First-principles data

V_O–H complex near the a-ZrO₂/a-Al₂O₃ interface, in the amorphous ZrO₂, 0.6 Å away from interface 1 | HISS (remark: one site in one model; a lower structure may be missing; the passivant doesn't stay bonded at the defect; a nearby site is lower; a lower state of another sort isn't counted; includes a wider rearrangement of the stack; its depth differs with its charge; not checked against measurements) | passivation reaction energy (negative if exothermic) exchanging atoms with H2 molecules (Fermi level at mid-gap of amorphous ZrO2) -0.62 eV